crystal & system & theory & result \\
\hline
wurtzite ZnS with 25% Mg on the cation sublattice & no applied stress, one SQS realization with cell contents Zn36Mg12S48 & r2SCAN+rVV10 & average Born effective charge of Zn perpendicular to the c axis 1.92 e; average Born effective charge of Zn, ∥ c 2.01 e; average Born effective charge of Mg perpendicular to the c axis 1.93 e; average Born effective charge of Mg, ∥ c 2.02 e; average Born effective charge of S perpendicular to the c axis -1.92 e; average Born effective charge of S, ∥ c -2.01 e \\
wurtzite ZnO doped with Zr (2.08% of cation sites), charge-compensated by cation vacancies (2.08% of cation sites) & no applied stress, one SQS realization with cell contents Zn46ZrO48 & r2SCAN+rVV10 & average Born effective charge of Zn perpendicular to the c axis 2.09 e; average Born effective charge of Zn, ∥ c 2.13 e; average Born effective charge of Zr perpendicular to the c axis 4.17 e; average Born effective charge of Zr, ∥ c 5.07 e; average Born effective charge of O perpendicular to the c axis -2.09 e; average Born effective charge of O, ∥ c -2.15 e \\